First-principles data

DFT-r2SCAN gives rhenium at an interstitial site in cubic CoSi2 (cobalt disilicide) [#225] a defect relaxation volume (192-site supercell) of 11.9 Å³, a shortest defect–Si distance of 2.46 angstrom and a net atomic charge of the Re defect atom from Bader analysis of -0.70 e.
RPBE//r2SCAN+rVV10 gives tungsten (110) surface, bare before adsorption, with 7.1 × 10¹⁴ F atoms/cm² adsorbed (lateral cell area of 0.85 nm²) (remark: r2SCAN+rVV10 missed its lab check on level shifts) a φ of 4.94 eV and a change in work function from the unmodified surface of 0.30 eV.
ωB97M-V//ωB97X-D3(BJ) predicts that the gas-phase dissociative electron attachment e⁻ + MoCl3(NMe2) → MoCl2(NMe2) + Cl⁻ (remark: not checked against measurements) has a thermochemical threshold Eth(0 K) of -0.21 eV.
r2SCAN+rVV10 predicts that GeF4 adsorbate on the clean (111) surface of copper (intact molecule, surface coverage 1.14 nm^-2) (remark: this method missed its lab check; at best metastable, as a reacted form is lower in r2SCAN+rVV10) has a binding energy to the surface (negative if bound) of -1.15 eV.